compound & symmetry & case & theory & remark & result & experimental value \\
\hline
cubic perovskite CaSnO₃ & Pm-3m & - & DFT-LDA & - & ΔHf -2.40 eV/atom & - \\
Ge-I & - & - & DFT (PBE) & - & GH 43.00 GPa; VRH-averaged elastic modulus E 101.1 GPa; ΔE relative to the 2H diamond structure -20.77 meV per atom; νH 0.176; HV (empirical estimate) 6.493 GPa; polycrystalline longitudinal sound velocity 4.722 km/s & shear modulus = 52 GPa (300 K, sqrt(C44(C11-C12)/2) from single-crystal constants), Young's modulus = 132 GPa, Poisson's ratio = 0.278 (close to -s12/s11, cube-axis value), microindentation hardness = 7.644 GPa, longitudinal speed of sound = 5.5 km/s (single crystal) \\
GaGeSbSe₄ & I-4m2 & - & DFT-LDA & - & cell volume per atom 22.8 Å³/atom & - \\
PdNi & R-3m & +1.5% biaxial strain in the (0001) plane & DFT (PBEsol) & - & net spin moment 0.53 Bohr magnetons per atom & - \\
LaBiAl₂O₆ & R32 & (0001) plane strained biaxially by -1.5% & DFT (PBE) & - & theoretical minimum direct band gap 2.908 eV & - \\
NbSi₂CGe₂ & Imm2 & - & DFT (PBEsol) & - & ΔHf 0.25 eV/atom & - \\
AgMn2InTe4 & I-42m & - & MACE-MPA-0 (machine-learned potential) & - & cell volume per atom 33.7 Å³/atom & - \\
Hg₂O & Pn-3m & with the lattice vectors of Ag₂O & PBE+D3(BJ) & - & mean density of states in a window of roughly ±0.2 eV centred on EF 0.387 states/eV per atom & - \\
NbTi₃Si₂Ge₂ & Pmmm & uniaxially strained by +1.5% along [001] & DFT (PBE) & - & mean density of states in a window of roughly ±0.2 eV centred on EF 0.642 states/eV per atom; E_strain 1.468 meV per atom; tension-positive uniaxial stress 1.839 GPa & - \\
Li₄AgInSn₂ & R-3m & - & DFT (PBE) & - & lattice constant a 4.721 Å; cell length c 23.16 Å; calculated density 5.436 g cm⁻³; average nearest-neighbor distance ⟨dNN⟩ 2.831 Å; shortest bond length from Ag to its first coordination sphere 2.834 Å; longest center-to-vertex distance in the Ag coordination polyhedron 2.880 Å & - \\
trirutile ZnTa₂O₆ & - & uniaxially strained by -2.4% along [110] & PET-OMat-S (machine-learned potential) & - & E_strain 6.579 meV per atom; tension-positive uniaxial stress -7.481 GPa & - \\
moschelite (HgI) & I4/mmm & +0.75% uniaxial strain along [100] & BLYP+D3(BJ) & - & E_strain 0.092 meV per atom; tension-positive uniaxial stress 0.134 GPa & - \\
ordered Sn₀.₁Si₀.₉ & R3m & - & PET-MAD-S 1.6 (machine-learned potential) & without LO-TO splitting & ω_max(Γ) 503 cm-1 & - \\
rock-salt GaN & Fm-3m & - & r2SCAN+D3(BJ) & - & E − EWZ 377.0 meV per atom & - \\
anatase (TiO₂) & - & (001) plane strained biaxially by +0.75% & DFT (PBEsol) & - & E_strain 1.080 meV per atom; average in-plane stress (tensile positive) 2.170 GPa & - \\
half-Heusler MnPtSn & F-43m & - & PET-OMat-S (machine-learned potential) & - & lowest zone-centre optic mode frequency (negative when imaginary) 159.2 cm-1 & - \\